First-principles data

* aqueous [TeO(HO2)(OH)2]⁻ ion, seesaw, singlet, ligand bound by 1 O, protonated at O; ligand, in any protonation state: peroxide: B3LYP-D4/C-PCM with no outer waters Te–O(ligand) bond length 2.187 Å, bond length R(Te–O_oxo) 1.867 Å, d_min(Te–OH) 2.015 Å, greatest tellurium–oxygen distance to coordinated OH⁻ 2.088 Å